The (11-20) surface of Ca2N (R-3m) (5.4 Å film) was studied in DFT (PBE), where its mean nearest-neighbour distance equals 2.249 Å, its film thickness (nucleus to nucleus) equals 3.524 Å and its shortest nearest-neighbor distance equals 2.192 Å.

MgBeO$_{2}$ (P3m1, trigonal) was studied in MACE-MPA-0+D3(BJ) (machine-learned potential), where its V/N equals 9.5 Å^3/atom.

Within DFT (PBE), an ordered NiGe$_{0.5}$Si$_{0.5}$(010) slab (P2$_{1}$/m, monoclinic) (5.1 Å thick) is found to have a work function φ of 4.53 eV.

Within r²SCAN+D3(BJ), a phosphorus-on-silicon substitution (site 3 of 5) in ordered Si$_{2.5}$Ge$_{0.5}$C$_{2}$ (Cm, monoclinic) (substituted fraction x = 1/15) (remark: doubtful: it includes the strain energy of another functional's geometry) is found to have a substitution energy E$_{sub}$ of 1.62 eV.